crystal; space group; theory; remark; energy of mixing from CoSi2 and PtSi2 in the Fm-3m structure [meV/atom]
Co₃PtSi₈; Pm3̄m; HISS; doubtful; -9.190